formula  system  functional  remark  C-Si MBO (additional reactant–reactant bond)  Hirshfeld group charge Q of the atoms originating from the first reactant [e]
the transition state of the gas-phase reaction Hf(CH3)2Cp2 + cyclo[OSiH2OSiH2OSiH2OSiH2] → Hf(OSiH2OSiH2OSiH2OSiH2(cyclo[CHCHCHCHCH]))(CH3)2Cp  singlet path; second reactant: a molecular model of a siloxane ring of four Si; surface modeled: silica  ωB97X-D3(BJ)  another of the model's groups binds in the highest saddle, which may lie too low  0.23  0.04